DFT results

When a surface O atom (bonded to Mo of the adsorbate; 3.6 Å above the adsorbate-free surface's top heavy atom) beside reacted MoF6 (split into F5MoO (with O from the slab, on La) and F (on La)) on clean hexagonal La₂O₃(0001) (coverage 0.83 × 10¹⁴ cm⁻²) is calculated with r2SCAN on r2SCAN+rVV10 geometries (remark: other products may be lower; a little less sure, as it converged slowly), the net Bader charge of the core-ionized oxygen atom, core-hole charge included is -0.46 e.

When Pd diffusion along the coincidence interface of Ir(111) with O-terminated α-quartz SiO₂(0001) (13:4 coincidence cell, rotation angle 13.9°, SiO₂ strained by -0.4% and -0.4%) is calculated with DFT (PBEsol) (remark: the same calculation in r2SCAN missed its lab check; an idealized interface), the activation energy for diffusion along [1̄01] (including any defect formation energy) is 2.28 eV, the activation energy for diffusion along [12̄1] (including any defect formation energy) is 2.28 eV, the change in diffusion activation energy from bulk to boundary (direction of lowest activation energy) is -2.27 eV and the activation energy in the easiest direction minus the bulk value, plus the segregation energy is -3.15 eV.

We ran BEEF-vdW on rev-vdW-DF2 geometries on an ordered monolayer of the thiol C11H25NS (R-SH → RS* + ½ H2, R = 11-aminoundecyl) on unmodified iridium (111) (1-molecule cell, 3.93 molecules/nm²) (remark: not checked against measurements; a thicker slab probably binds a little more strongly) and found that its grafting energy per molecule from the vapour onto the ungrafted surface (favourable when negative) is -2.11 eV.

We ran ωB97X-D3(BJ) on the gas-phase protolysis BH2Br + H2 → BH3 + HBr and found that its S(TS) − S(separated reactants) at 298 K and 1 bar on the singlet spin surface is -113.6 J/(mol K) and its zero-point energy of the singlet transition state relative to the separated reactants is 13.3 kJ mol⁻¹.

We ran r2SCAN with HSE06 band edges on Auᵢ in quartz-type germanium dioxide (remark: a lower state may be missing) and found that its lowest stable net charge is -1 e.

When a vacancy on As's site in zinc-blende indium arsenide (space group F4̄3m) (defect charge of +3) is calculated with HSE06 (partly with r2SCAN force constants) + T-matrix (remark: not checked against measurements; the defect's scattering is probably a little low; a charged defect's resonance can depend on the cell's size; a lower structure may have been missed; this charge state may not be the stable one), the lowest resonance frequency of phonon scattering from scattering phase shifts, sharp and broad resonances alike is 1.6 THz.

We ran PBE0-D3(BJ) on r2SCAN+rVV10 geometries on one He atom in amorphous hydrogenated silicon-rich nitride (SiN:H) with 13 atomic percent hydrogen (simulation cell Si₅₂N₅₆H₁₆) (at one cell's bottleneck, in a ring of 6 Si and 4 N atoms, centred 1.85 Å from the nearest atom of the undisturbed glass, closest contact He to N 2.12 Å) (remark: not checked against measurements; the glass is a bond-switching model) and found that its activation energy of permeability (peak of the lowest-barrier path across the glass, gas-phase reference) is 1.14 eV and its percolation barrier for diffusion through the glass, measured from the deepest site is 1.17 eV.

We ran DFT (PBEsol) on the band of the antisymmetric Si-C stretch of CH3 bonded to Si (mixed with the rock of CH3 bonded to Si; 2 modes per cell) at the reacting site after the step O-H* + SiMe3(NMe2) → O-SiMe3* + HNMe2 on hydroxylated wurtzite ZnO(0001), with 5.6 bridging OH per nm² (1.1 nm² cell) (remark: such values missed their lab check in r2SCAN+rVV10; the slab has an unscreened polarization field; the product may have lower forms) and found that its harmonic band position averaged over modes with intensities as weights is 644 1/cm.

We ran PBEsol ΔSCF on r2SCAN+rVV10 geometries on a Ga atom (in C2H6GaO; bonded to O and C, and to 2 O of the surface) of the adsorbed product of the step O-GaEt2* + H2O → O-GaEt(OH)* + C2H6 (earlier: GaEt3 binds at O-H and loses Et as C2H6) on hydroxylated β-Ga₂O₃(010) (5.8 terminal OH/nm², 5.8 bridging OH/nm²) (coverage 0.73 × 10¹⁴ cm⁻²) (remark: its lab check passed, but had no case like this; the product may have lower forms) and found that its XPS chemical shift of Ga 2p3/2 from the substrate component is 0.40 eV.

When interstitial H in amorphous In-Sn oxide (In:Sn = 9:1) is calculated with DD-PBE0 (remark: a learned potential made the glass; not checked against measurements; in r2SCAN it would probably ionise first at some sites; a larger cell would probably lower r2SCAN's barrier at some sites), the std. dev. of the lowest single-hop energy barrier over sites, H migration among metal sites, charge state -1 is 0.26 eV.

We ran optB86b-vdW on a bilayer of WSiGeN4 (N-Si-N-W-N-Ge-N from the bottom) on WSi2N4 in AbBcBbA BaAcAaB stacking (sites lettered from the bottom, anions in capitals, strained to a common lattice) (remark: not checked against measurements) and found that its valence-band maximum (VBM) vs. vacuum above the slab is -5.732 eV and its energy of the conduction band bottom with the top-side vacuum level set to zero is -3.906 eV.

We ran r2SCAN on r2SCAN+rVV10 geometries on a Si atom (bonded to 3 O and C) of intact adsorbed SiPh(OMe)3 on dehydrated a-SiO₂ (strained, exposed Si sites, 1.4 free OH nm⁻²) (coverage 0.69 × 10¹⁴ cm⁻²) (remark: one small patch, and a learned potential made the glass; the surface is metastable, as it has a lower form; at best metastable, as a reacted form is lower) and found that its net Bader charge of the silicon atom in the ground state is 3.09 e, its net Bader charge of the core-ionized silicon atom, core-hole charge included is 2.92 e and its increase in the adsorbate's Bader electron population with the core hole (an overestimate of the charge transfer) is 0.08.

We ran HSE06 on r2SCAN geometries on a Zn atom (bonded to 4 O; 3.84 Å from the defect) at an O vacancy (charge 0; the missing O was bonded to 1 In and 3 Zn; nearest metals In at 1.7 Å, Zn at 1.8 Å, Zn at 2.1 Å, Zn at 2.5 Å and In at 3.3 Å) in amorphous In-Zn-O with In:Zn = 1:3 (remark: such values missed their lab check; a learned potential made the glass; it may ionize in a larger cell) and found that its ⁶⁷Zn quadrupolar coupling constant C_Q is 11.8 MHz.

When an MFM capacitor at V = 0 (film: Pca21 HfO₂ (111), both electrodes: Ru (0001)) (6 cation planes thick, hcp Ru strained to fit the film, abrupt single-domain model, polarization counted from cubic fluorite, with 1/2 O removed and 1/2 F added for each outermost cation at its top interface, at the top electrode) is calculated with RPBE on r2SCAN+rVV10 geometries (remark: the same calculation in r2SCAN+rVV10 missed its lab check; includes any change in the interface's bonding), the ΔΦB for electrons (P away from electrode − P toward electrode) is -0.32 eV.

We ran rev-vdW-DF2 on Si₂Cl₆(ads) → SiCl₂SiCl₃(ads) + Cl(ads) on Si-terminated PtSi(011), axes b < a < c, at an Pt precoverage of 17.7 nm⁻² (slab cell with a surface area of 1.58 nm²) (remark: this method missed its lab check on clean surfaces' barriers) and found that its energy barrier for the surface reaction from the adsorbed initial state is 0.15 eV and its ETS relative to the gas-phase reactant is -0.62 eV.

When an O atom (bonded to H and C, and to Pt of the surface) of intact adsorbed iPrOH on Pt(111) (clean surface) (coverage 0.94 × 10¹⁴ cm⁻²) is calculated with PBEsol ΔSCF on r2SCAN+rVV10 geometries (remark: not checked against measurements), the core-level O 1s binding-energy shift (relative to O bonded to H and C in gaseous iPrOH, after adding the adsorbate-free surface's work function) is -0.57 eV.